- In7Pd3 (space group Im-3m): mBEEF (remark: doubtful) N(E) within ~0.4 eV of E_F 0.269 states/eV per atom
- CoNiSc2Zn2 (space group Pmna): DFT-r2SCAN N(E) within ~0.4 eV of E_F 0.731 states/eV per atom, energy relative to the Pmma ordering -0.666 meV atom⁻¹
- AuGeSm (space group Cmc21), biaxially strained by -2% in the (0001) plane: DFT-PBEsol N(E) within ~0.4 eV of E_F 2.587 states/eV per atom, largest atomic spin magnetic moment 5.536 Bohr magnetons, strain energy E_s 8.535 meV atom⁻¹, average in-plane stress (tensile positive) -3.048 GPa
- FeBi2 (space group I4/mcm), spins parallel: DFT-r2SCAN N(E) within ~0.4 eV of E_F 0.751 states/eV per atom, spin polarization near the Fermi level -42.92 %, largest atomic spin magnetic moment 2.899 Bohr magnetons
- Sc7Ge2Te2 (space group Imm2): DFT-r2SCAN N(E) within ~0.4 eV of E_F 0.883 states/eV per atom
- Sb2CrO2S3 (space group I4/mmm), spins alternating (001) planes: HISS N(E) within ~0.4 eV of E_F 0.198 states/eV per atom, largest atomic spin magnetic moment 2.875 Bohr magnetons
- Au7CuPd (space group P312): TM N(E) within ~0.4 eV of E_F 0.325 states/eV per atom
- CoNi2Sb8 (space group P-1): DFT-HSE06 N(E) within ~0.4 eV of E_F 0.351 states/eV per atom
- GaPt2Sn (space group Fdd2): DFT-HSE06 N(E) within ~0.4 eV of E_F 0.282 states/eV per atom
- Hf5Ge3 (space group P63/mcm), at 4 GPa: MVS N(E) within ~0.4 eV of E_F 0.423 states/eV per atom
- Sc6AlGaO (space group P4/nmm): DFT-HSE06 N(E) within ~0.4 eV of E_F 0.810 states/eV per atom
- AsCeSb (space group P4/nmm): DFT-PBEsol (remark: doubtful: the average over energy may be far from the value at the Fermi level itself, and can even change the other way) N(E) within ~0.4 eV of E_F 1.761 states/eV per atom
- BIn5N5P (space group Cm): DFT (LDA) N(E) within ~0.4 eV of E_F 0.039 states/eV per atom
- Ge2Pd (space group Cmce), +4.5% strain along the [001] axis, no transverse cell relaxation: DFT-r2SCAN N(E) within ~0.4 eV of E_F 0.360 states/eV per atom, strain energy E_s 18.41 meV atom⁻¹, uniaxial stress σ (positive in tension) 7.022 GPa
- Au3CuNi8 (space group P-6m2), under an applied pressure of 6 GPa: GAM N(E) within ~0.4 eV of E_F 1.475 states/eV per atom, spin polarization near the Fermi level -70.93 %, largest atomic spin magnetic moment 0.602 Bohr magnetons
- AlMg5Pt6 (space group Immm): AM05 N(E) within ~0.4 eV of E_F 0.231 states/eV per atom
- Cu3Mo13 (space group Amm2), +0.75% shear strain between [100] and [001]: optPBE-vdW N(E) within ~0.4 eV of E_F 0.825 states/eV per atom
- C18H12CuS12 (space group P-1): r2SCAN+SOC N(E) within ~0.4 eV of E_F 0.135 states/eV per atom
- AlCu3Ga2Te6 (space group Cm), Cm site ordering, fraction of unlike pairs = 33%: DFT-r2SCAN N(E) within ~0.4 eV of E_F 0.272 states/eV per atom, energy relative to the P31m ordering 9.104 meV atom⁻¹
- Pd2AlPb (space group P21/c): r2SCAN+SOC N(E) within ~0.4 eV of E_F 0.324 states/eV per atom
- Ag2Cu3PdSn6 (space group P3m1): vdW-DF-cx N(E) within ~0.4 eV of E_F 0.366 states/eV per atom
- AgCu2MnSe4 (space group Fmm2): DFT-PBEsol N(E) within ~0.4 eV of E_F 0.529 states/eV per atom, spin polarization near the Fermi level 45.05 %, largest atomic spin magnetic moment 2.577 Bohr magnetons
- ordered Sr2Zn0.5Cd0.5 (space group P4/nmm): DFT-PBEsol N(E) within ~0.4 eV of E_F 0.865 states/eV per atom
- B4CrMo (space group P6/mmm): HSEsol N(E) within ~0.4 eV of E_F 0.232 states/eV per atom, spin polarization near the Fermi level 17.35 %, largest atomic spin magnetic moment 2.453 Bohr magnetons